DFT results

(CH3)3CNH2 adsorbed on the Si-terminated (112) surface of tetragonal WSi2 by rev-vdW-DF2 -> smallest bond length between N of the adsorbate and Si of the surface 2.00 Å, length of the C–C bond in the adsorbed state 1.53 Å, adsorbate C–N bond length 1.52 Å
hexagonal indium monophosphide (InP) (space group P63mc, No. 186), (0001) I3 (T2) stacking fault, spacing between periodic images d = 55 Å by TASK on r²SCAN geometries (remark: not checked against measurements; a shift away from the gap comes only from the repetition) -> calculated BGN 0.015 eV, ΔEv relative to the perfect crystal -0.002 eV, conduction band offset relative to the perfect crystal (positive upward) -0.018 eV
Sn(NMe2)4 adsorbed on 4H-SiC(0001), with one H on each top Si atom, non-dissociative adsorption, θ = 1.02 nm⁻² by ωB97M-V//r²SCAN+rVV10 (remark: not checked against measurements) -> E_ads (negative for stable adsorption) -0.68 eV
Si vacancy near the interface of HfO2/SiO2 on Si0.75Ge0.25(001) strained to Si, 7.3 Å into the Si0.75Ge0.25 from interface 1, the upper (001) face of Si0.75Ge0.25 against SiO2, at a site bonded to 2 Ge + 2 Si by r²SCAN (remark: one site in one model; shallow levels aren't counted; a charge may be bound only by the small cell) -> stable charge state q for EF anywhere in the Si0.75Ge0.25 band gap -4 e
amorphous 1:3:6 indium-gallium-zinc oxide, Zn atom (neighbours O at 1.96, 2.01, 2.16 and 2.20 Å; H at 1.73 Å; nearest metal Ga at 3.09 Å; 1.73 Å from the defect) at an O vacancy holding one H (charge 0; as H on metal; the missing O was bonded to 1 Ga and 2 Zn; nearest metals Ga at 1.7 Å, Zn at 1.8 Å, Zn at 2.2 Å, Zn at 2.6 Å and Ga at 3.2 Å) by LAK on r²SCAN geometries (remark: not checked against measurements; a learned potential made the glass; the isotropic part lacks core polarization; this form is never the stable one in HSE06) -> ⁶⁷Zn Fermi contact coupling constant 36.3 MHz, principal ⁶⁷Zn HFCC (smallest in magnitude) 31.2 MHz, ⁶⁷Zn hyperfine tensor eigenvalue of second-largest magnitude 32.7 MHz, principal ⁶⁷Zn HFCC (largest in magnitude) 44.9 MHz
amorphous SiO2 with 4.1 OH per nm², O atom (in a molecule with no bond to the surface; bonded to C; accepting 2 H bonds from O) of intact adsorbed MeCHO, coverage 0.69 per nm² by r²SCAN ΔSCF on r²SCAN+rVV10 geometries (remark: not checked against measurements; one small patch, and a learned potential made the glass; the surface is metastable, as it has a lower form; at best metastable, as a reacted form is lower; less sure, as electrons probably drifted into a level that the hole pulls down) -> core-level O 1s binding-energy shift (relative to O bonded to C in gaseous MeCHO) 0.58 eV, final-state (screening) part of the O 1s shift (relative to O bonded to C in gaseous MeCHO) -1.12 eV
amorphous-phase Ga2O3, Ga atom (bonded to 4 O; 3.55 Å from the defect) at interstitial H (charge -1; as a hydroxyl; nearest metals Ga at 2.5 Å, Ga at 2.5 Å, Ga at 2.6 Å, Ga at 2.7 Å and Ga at 2.7 Å) by r²SCAN (remark: such values missed their lab check; a learned potential made the glass; metals trap two of the electrons, and in HSE06 such forms are almost never as stable as charge +1; includes a lasting rearrangement of the glass) -> nuclear quadrupole coupling constant C_Q of ⁷¹Ga 11.4 MHz, ηQ 0.79
dissociation of adsorbed CH3N into adsorbed CH2N and H on Mo(321) by rev-vdW-DF2 (remark: this method missed its lab check) -> Ea from the adsorbed reactant 0.46 eV